DFT results

TaPd$_2$ in Immm, #71
functional: HSE
mean carrier speed at the Fermi energy: 6.070 10⁵ m/s

LaBr$_2$ in R3m, #160, +2.4% biaxial strain in the (0001) plane, other dimensions held
functional: r2SCAN+D3(BJ)
mean carrier speed at the Fermi energy: 0.954 10⁵ m/s
elastic strain energy: 7.898 meV per atom
average in-plane stress (tensile positive): 1.410 GPa

CrB-type ZrSi
functional: OFR2
remark: doubtful
mean carrier speed at the Fermi energy: 4.781 10⁵ m/s

InAgAs$_2$ in P2/m, #10
functional: r2SCAN+SOC
remark: doubtful
mean carrier speed at the Fermi energy: 6.908 10⁵ m/s

NbPdGe in P$\bar{6}$m2, #187
functional: GGA-PBEsol
remark: doubtful
mean carrier speed at the Fermi energy: 3.247 10⁵ m/s

Sr$_2$AgMg in P4/mmm, #123
functional: r²SCAN
remark: doubtful
mean carrier speed at the Fermi energy: 4.126 10⁵ m/s
unscreened plasma frequency along c: 4.342 eV

RuPdGa$_2$ in P4/mmm, #123
functional: MS1
remark: doubtful
mean carrier speed at the Fermi energy: 5.572 10⁵ m/s

TiTe$_3$ in P4/mmm, #123
functional: r²SCAN
remark: doubtful
mean carrier speed at the Fermi energy: 7.944 10⁵ m/s

L12 PtPd$_3$, -3% biaxial strain in the (001) plane, other dimensions held
functional: GGA-PBEsol
remark: doubtful
mean carrier speed at the Fermi energy: 2.802 10⁵ m/s

body-centered cubic Al
functional: GGA-PBEsol
remark: doubtful
mean carrier speed at the Fermi energy: 15.83 10⁵ m/s

hcp Ir in P63/mmc
functional: HSEsol
remark: doubtful
mean carrier speed at the Fermi energy: 6.926 10⁵ m/s

LaIrZn in P$\bar{6}$m2, #187
functional: WC
remark: doubtful
mean carrier speed at the Fermi energy: 3.536 10⁵ m/s

Pt$_3$Al in P$\bar{6}$m2, #187
functional: r2SCAN-L
remark: doubtful
mean carrier speed at the Fermi energy: 6.679 10⁵ m/s

CaZn$_2$In in P4/mmm, #123
functional: AM05
remark: doubtful
mean carrier speed at the Fermi energy: 7.924 10⁵ m/s

PdAuSn$_2$ in P$\bar{3}$m1, #164
functional: HSE12
remark: doubtful
mean carrier speed at the Fermi energy: 12.79 10⁵ m/s

InYAuAg in F$\bar{4}$3m, #216
functional: GGA-PBEsol
remark: doubtful
mean carrier speed at the Fermi energy: 7.631 10⁵ m/s

AuPd in I4$_1$/amd, #141
functional: LDA
remark: doubtful
mean carrier speed at the Fermi energy: 3.238 10⁵ m/s

PdNi2Sn in P4/mmm
functional: LDA (VWN)
mean carrier speed at the Fermi energy: 1.614 10⁵ m/s

TaGe in Cmcm, #63
functional: MS-B86bl
remark: doubtful
mean carrier speed at the Fermi energy: 3.877 10⁵ m/s

NiAg2In in I4/mmm
functional: optB86b-vdW
remark: doubtful
mean carrier speed at the Fermi energy: 8.217 10⁵ m/s

ordered NdP$_{0.5}$Sb$_{0.5}$ in P4/mmm, #123
functional: GGA-PBEsol
remark: not the ground state
mean carrier speed at the Fermi energy: 0.481 10⁵ m/s
spin polarization ratio near the Fermi energy: 93.28 %
largest atomic spin magnetic moment: 3.083 Bohr magnetons

ZrTe in P-6m2
functional: GGA-PBEsol
mean carrier speed at the Fermi energy: 2.637 10⁵ m/s

RbAs in Cmcm, on the lattice of CsAs
functional: TASK
remark: doubtful
mean carrier speed at the Fermi energy: 3.460 10⁵ m/s

Ir$_3$Au in Cmmm, #65, on the lattice of Pt3Au
functional: HSE
remark: doubtful
mean carrier speed at the Fermi energy: 4.199 10⁵ m/s